Calculations on α-ZrNBr with HSE06+D3 yield a net spin moment of 0.0 μ_B/atom.